InGaAsP (space group P-4m2) by SOGGA11-X -> calculated VBM–CBM gap 2.81 eV
Y5AlN6 (space group Cmmm), on the lattice of Sc5AlN6 by HSE06 -> calculated VBM–CBM gap 0.54 eV
Al3Pd2Sc3Si (space group P-62m) by LDA -> calculated VBM–CBM gap 0.00 eV
Ge2TeSe4S2 (space group C2) by HSE06 (remark: doubtful) -> calculated VBM–CBM gap 0.41 eV
AuHfMgZn (space group F-43m) by HSE06 -> calculated VBM–CBM gap 0.00 eV
AlCu (space group Pm-3m), +2.4% biaxial strain in (001), no Poisson relaxation by HISS -> calculated VBM–CBM gap 0.00 eV [experimental value: unstrained AlCu (body-centered orthorhombic): band gap = 0 eV (metallic, no gap)]
Cd3GaIn2Sr2Zn2 (space group C2) by r²SCAN+rVV10 -> calculated VBM–CBM gap 0.00 eV
CsYIn2I4Br2 (space group P1), +2% uniaxial strain along [001] by PBEsol -> calculated VBM–CBM gap 2.22 eV
cesium hydrosulfide (space group P2_1/m) by DD-RSH-CAM -> calculated VBM–CBM gap 6.02 eV
Al2AsBi2Ga (space group P3m1), lattice parameters set to GaAl2AsSb2 values by HSE06 -> calculated VBM–CBM gap 0.00 eV
zirconium ditelluride (space group R-3m), uniaxial strain ∥ [11-20]: -2.4% by rVV10 -> calculated VBM–CBM gap 0.00 eV
Ga7As4Sb3 (space group R3m), on the lattice of Al7As4Sb3 by r²SCAN+D4 -> calculated VBM–CBM gap 0.00 eV
Ba2Sb2Sr (space group P-3m1), lattice parameters set to Ba2SrBi2 values by DD-RSH-CAM -> calculated VBM–CBM gap 0.97 eV
LiMgRbSe2 (space group I-4m2) by DD-r²SCANH -> calculated VBM–CBM gap 4.46 eV
GeMgMn (space group P4/nmm) by rev-vdW-DF2 -> calculated VBM–CBM gap 0.00 eV
BHg2LiSe4 (space group I-4), +3% biaxial strain in (001), no Poisson relaxation by PBE0 -> calculated VBM–CBM gap 1.96 eV
AsCdSeTl (space group R3m) by rSCAN -> calculated VBM–CBM gap 0.00 eV
CLu2N2O2 (space group P6_3/mmc) by DD-RSH-CAM -> calculated VBM–CBM gap 6.26 eV
Si3Te4 (space group R-3m) by HSE03 -> calculated VBM–CBM gap 0.00 eV
Hf2SbTi (space group P4/mmm) by r2SCAN -> calculated VBM–CBM gap 0.00 eV
AlGeNaO4 (space group I-4) by DD-RSH-CAM -> calculated VBM–CBM gap 8.88 eV
Al4S3Se (space group Cm) by M06-SX -> calculated VBM–CBM gap 2.15 eV
NiRuY2Zn (space group Imm2), +2% biaxial strain in (001), no Poisson relaxation by HSE06 -> calculated VBM–CBM gap 0.00 eV
AlGa2N2P (space group Imm2), +0.8% biaxial strain parallel to (001) by optB88-vdW -> calculated VBM–CBM gap 0.30 eV